Calculated properties

TaP(001)/Ge(111) was studied in r2SCAN+rVV10, where its interfacial dipole equals -0.29 eV. Within r2SCAN with HSE06 band edges, an antimony substitutional on germanium in lutetium digermanate (#2) (2i site, fractional coordinates 0.23, 0.94, 0.35, growth regime where this defect forms most readily) is found to have a defect formation enthalpy with the Fermi energy at midgap of 0.60 eV. Within HSE06 with spin–orbit coupling, positive charge carriers (holes) in Ag4SO4Te (#198) (remark: The holes are so heavy that they may hop rather than move in bands, which the calculation assumes) is found to have a max. power factor/τ (T = 300 K) of 7.6 ×10¹⁰ W/(m K² s). AuAgSe (#12) was studied in DFT-r2SCAN, where its main component Vzz of the EFG tensor at Au equals -35.7 ×10²¹ V/m², its (Vxx − Vyy)/Vzz at the Au site equals 0.19, its Au quadrupolar coupling constant CQ (absolute value) equals 472 MHz and its position of the highest-frequency peak in the gold NQR spectrum equals 237 MHz. Within DFT-r2SCAN, Ta3Ca2Na2O10 (#139) is found to have a C44 of 27.3 GPa. Within DFT-HSE06, Pu3CuNa4S8 (#166) is found to have a calculated energy gap of 0.4 eV. Within DFT-r2SCAN, a copper interstitial defect in non-crystalline Sc–O (40 at.% Sc and 60 at.% O) (average over defect sites, EF − E_VBM = 0 eV, fcc Cu reference) (remark: the same calculation in HSE06 failed its lab check; a learned potential made the glass) is found to have a formation energy for q = +3 of -2.64 eV. Within DFT-r2SCAN, Rb2BiMg3F12 (R-3m) is found to have a Mg–F nearest-neighbor distance of 1.93 Å, a Bi–F nearest-neighbor distance of 2.14 Å and a Rb–F nearest-neighbor distance of 3.05 Å. Within r2SCAN with spin–orbit coupling, tripotassium arsenide (#194) (remark: The undoped crystal's own electrons and holes change the coefficient by 10 μV/K or more up to 10¹⁹ per cm³ at 600 K and up to 10²⁰ at 900 K, and the second set's often at heavier doping and lower temperature too. Those values, of which some even have their sign reversed, hang on the gap, and on giving electrons and holes the same relaxation time. r2SCAN usually makes a gap too narrow. HSE06 gives these bands a gap of 0.71 eV; The holes are so heavy that they may hop rather than move in bands, which the calculation assumes) is found to have a Seebeck coefficient S (undoped, DOS scattering, 300 K) of -768 uV/K. ZnV3C (#63) was studied in DFT-r2SCAN, where its energy above the convex hull equals 60 meV/atom. Antisite indium on the phosphorus sublattice in wurtzite indium(III) phosphide was studied in DFT-HSE06, where its transition level ε(2+/1+) measured from the VBM equals 0.23 eV. a-Fe0.83P0.17 was studied in DFT-r2SCAN (remark: a learned potential made the glass), where its Young modulus equals 116.839 GPa. LaCe2O4Br (P2/m) was studied in r2SCAN+U shifted to the HSE06 gap, where its n (E ∥ b, λ = 589 nm) equals 2.06, its index of refraction at 589 nm along a principal axis tilted 34° from a equals 2.09 and its n (λ = 589 nm, E at 32° to c) equals 2.15. Within r2SCAN with HSE06 band edges, an oxygen substitutional on nitrogen in orthorhombic magnesium silicon nitride (4a position (0.05, 0.6, 0.36), optimal growth conditions for forming this defect) is found to have a formation energy E_f of the defect with charge -3 for a Fermi level at the top of the valence band of 19.80 eV. Within r2SCAN with spin–orbit coupling, KMnGa2(PO4)3·2H2O (#15) is found to have a magnetocrystalline anisotropy energy per unit volume of 0.0035 MJ/m³ and a magnetic anisotropy ΔE of 0.0063 meV per magnetic atom. Within r2SCAN with HSE06 band edges, Gd on Ca's site in SrCaO2 (I41/amd) (in the growth that favours it most) (remark: further charges may be stable) is found to have a formation energy E_f of the defect with charge +1 for a Fermi level at the top of the valence band of -4.15 eV and a formation energy E_f of the defect with charge 0 for a Fermi level at the top of the valence band of 0.85 eV. CrZnCsCl6 (#149) was studied in r2SCAN with spin–orbit coupling, where its orbital magnetic moment of chromium with spins along [1 0 −0.01] equals -0.017 μB and its Cr orbital magnetic moment (spin quantization axis along [120]) equals -0.017 μB. A chlorine substitutional on oxygen in silver metagermanate (#19) (4a position, fractional coordinates 0.15, 0.92, 0.96, equilibrated with the crystal's decomposition phases) was studied in r2SCAN with HSE06 band edges (remark: further charges may be stable), where its formation energy E_f of the defect with charge +1 for a Fermi level at the top of the valence band equals 1.03 eV. Within DFT-r2SCAN, Eu2CsF7 (#12) is found to have a number of 2p electrons per fluorine atom in filled states of 5.6 and a fluorine 2p band centre (filled states only, valence band top at zero) of -2.64 eV. Within DFT-r2SCAN, IrLa2O6 (#14) is found to have an Ir quadrupolar coupling constant CQ (absolute value) of 136 MHz and a position of the highest-frequency peak in the iridium NQR spectrum of 76.7 MHz. Within r2SCAN+rVV10, ZnY4PTe2 (#10) is found to have a mean atomic volume of 26 Å³/atom. Within r2SCAN with spin–orbit coupling, Ni2MnSc3 (#123) is found to have a magnetocrystalline anisotropy energy per unit volume of 0.0090 MJ/m³ and a magnetic anisotropy ΔE of 0.0056 meV per magnetic atom. Within r2SCAN+rVV10, PdBa4As (#10) is found to have a magnetization M of 0.0 μB/atom. Within DFT-r2SCAN, the 193Ir Mössbauer spectrum of CaTaVIr2 (I-4m2) is found to have a nuclear quadrupole splitting of Ir of -4.02 mm/s, a main component Vzz of the EFG tensor at Ir of -26.0 ×10²¹ V/m² and a (Vxx − Vyy)/Vzz at the Ir site of 0.00. Within DFT-r2SCAN, GaZn2AgSe4 (#121) is found to have a polaron mass for holes of 0.77 m0. Within r2SCAN with spin–orbit coupling, TlCrBr4 (C2/c) is found to have an orbital magnetic moment of chromium with spins along [0.74 0 1] of 0.019 μB. Within r2SCAN with spin–orbit coupling, VFeCoIr (Pmmm) is found to have an iridium orbital moment m_orb for S ∥ a of 0.055 μB. Within DFT-r2SCAN, the InAs/a-AlO0.33N0.78 interface (remark: a learned potential made the glass; this method failed its lab check) is found to have a dielectric film density of 3.034 g/cm3 and a gate dielectric optical permittivity ε_opt of 3.930. Re2Y5O12 (#12) was studied in DFT-HSE06, where its calculated energy gap equals 0.8 eV. Within DFT-HSE06, the hydrogen–fluorine complex (H_i–F_O) in α-quartz germanium oxide (#152) (remark: the host may rearrange around H_i(-1)) is found to have a pair binding energy (positive means attraction) for EF at the CBM of -0.27 eV. ZnLi2GeS4 (#7) was studied in DFT-r2SCAN, where its vib. free energy (298 K) equals 9 meV/atom. Within r2SCAN with spin–orbit coupling, Bi2VY6 (#189) is found to have a magnetocrystalline anisotropy energy per unit volume of -0.13 MJ/m³ and a magnetic anisotropy ΔE of -0.22 meV per magnetic atom.